Calculated properties

Within DFT-r2SCAN, SrPdVO5 [P-1] is found to have a separation of the two highest valence bands in the VBM spin channel of 0.01 eV.

TlErGeBr$_{6}$ [P312] was studied in r2SCAN+rVV10, where its electron effective mass equals 1.20 m0.